At the optB88-vdW//r2SCAN+rVV10 level, the reaction [C6H17N2Si]* + HfCl4 → Cl* + [C6H17N2Si]HfCl3* at a full inhibitor layer of bis(dimethylamino)dimethylsilane (bound by SiMe2(NMe2)2 → SiC6H17N2* + ½ H2; 1.9 per nm²) on bare Ru(0001) surface (1.57 nm² cell) (remark: not checked against measurements; from a constrained structure, not a true saddle; the constraint may raise the top) shows an energy of the transition state with respect to the separated reactants of 0.26 eV and an activation barrier from the adsorbed state of 1.11 eV.
At the HSE06-D3(BJ)//r2SCAN+rVV10 level, the reaction O-H* + CoCp2 → O-Co(C5H5)* + CpH (CoCp2 = bis(cyclopentadienyl)cobalt) at a full inhibitor layer of bis(dimethylamino)dimethylsilane (bound by SiMe2(NMe2)2 + H* → SiC4H12N* + C2H7N; 2.1 per nm²), less one molecule per cell, on amorphous SiO2 with 4.1 OH per nm² (1.45 nm² cell) (remark: not checked against measurements; from a constrained structure, not a true saddle; one patch of a glass that a learned potential made; the reference layer relaxed to a lower form; the slab has a lower form) shows an energy of the transition state with respect to the separated reactants of 0.95 eV, an activation barrier from the adsorbed state of 1.70 eV and an E_TS(inhibited) − E_TS(uninhibited), each at its best site of 0.81 eV.
At the r2SCAN+rVV10 level, the reaction N-H* + MoO2(acac)2 → N-MoO2(acac)* + Hacac (MoO2(acac)2 = bis(acetylacetonato)dioxomolybdenum) at a full inhibitor layer of acetylacetone (enol) (bound by Hacac + NH2* → C5H7O2* + NH3; 3.4 per nm²), less one molecule per cell, on amorphous Si3N4 with 4.3×10¹⁴ cm⁻² NH2 and 4.3×10¹⁴ cm⁻² NH (1.16 nm² cell) (remark: not checked against measurements; its edge-sharing tetrahedra may be unusually reactive; one patch of a glass that a learned potential made; the slab has a lower form) shows an energy of the transition state with respect to the separated reactants of 1.07 eV, an E_TS(inhibited) − E_TS(uninhibited), each at its best site of 1.56 eV, a reaction energy to the adsorbed products, relative to the separated reactants of 0.03 eV and a ΔE_rxn (separated reactants → separated products) of 0.39 eV.
According to r2SCAN+rVV10, the reaction Mo(CO)6 → Mo(CO)5* + CO at a full inhibitor layer of 2,2,6,6-tetramethyl-3,5-heptanedione (enol) (bound by Hthd + OH* → C11H19O2* + H2O; 1.8 per nm²) on amorphous Al2O3 with 7.2 OH per nm² (1.11 nm² cell) (remark: not checked against measurements; a structure isn't fully relaxed; from a constrained structure, not a true saddle; one patch of a glass that a learned potential made; the slab has a lower form) has an energy of the transition state with respect to the separated reactants of 4.27 eV and an activation barrier from the adsorbed state of 4.68 eV.
According to rev-vdW-DF2//r2SCAN+rVV10, the reaction Mo(PhEt)2 → C16H19Mo* + H* (by C-H scission; Mo(PhEt)2 = bis(ethylbenzene)molybdenum) at a full inhibitor layer of (dimethylamino)trimethylsilane (bound by SiMe3(NMe2) → SiC5H14N* + ½ H2; 2.0 per nm²) on bare W(110) surface (1.48 nm² cell) (remark: not checked against measurements; a structure isn't fully relaxed; an unconfirmed saddle; other bonds change too; the inhibitors move aside, over an unknown barrier) has an energy of the transition state with respect to the separated reactants of 1.03 eV and an E_TS(inhibited) − E_TS(uninhibited), each at its best site of 4.28 eV.